Calculated properties

Pt$_3$Cu$_4$Au [I4/mmm, No. 139] / DFT (r2SCAN) / resistivity times mean free path along worst axis: 15.3 ×10⁻¹⁶ Ω m²
V$_4$GaSnC$_2$ [P$\bar{6}$m2, No. 187] / DFT (r2SCAN) / resistivity times mean free path along worst axis: 45.2 ×10⁻¹⁶ Ω m²
YPdCu [C2/m] / DFT (r2SCAN) / resistivity times mean free path along worst axis: 17.8 ×10⁻¹⁶ Ω m²
YSc2S3 [Immm] / DFT (r2SCAN) / resistivity times mean free path along worst axis: 12.5 ×10⁻¹⁶ Ω m²
Sc$_4$Zn$_3$In [R$\bar{3}$m, No. 166] / DFT (r2SCAN) / resistivity times mean free path along worst axis: 16.1 ×10⁻¹⁶ Ω m²
La$_3$Cu$_2$In$_7$ [R$\bar{3}$m, No. 166] / DFT (r2SCAN) / resistivity times mean free path along worst axis: 27.3 ×10⁻¹⁶ Ω m²
Mg7In4 [P-6m2] / DFT (r2SCAN) / resistivity times mean free path along worst axis: 26.3 ×10⁻¹⁶ Ω m²
La$_2$Ir$_3$Si [R$\bar{3}$m, No. 166] / DFT (r2SCAN) / resistivity times mean free path along worst axis: 15.2 ×10⁻¹⁶ Ω m²
Ca4NTe2 [I4/mmm] / r2SCAN+rVV10 / resistivity times mean free path along worst axis: 90.9 ×10⁻¹⁶ Ω m²
Y$_2$Rh$_2$CuSi$_3$ [Amm2, No. 38] / DFT (r2SCAN) / resistivity times mean free path along worst axis: 19.6 ×10⁻¹⁶ Ω m²
HoWC2 [Pnma] / DFT (r2SCAN) / resistivity times mean free path along worst axis: 32.0 ×10⁻¹⁶ Ω m²
LaPd$_6$P$_4$ [P$\bar{6}$m2, No. 187] / DFT (r2SCAN) / resistivity times mean free path along worst axis: 26.1 ×10⁻¹⁶ Ω m²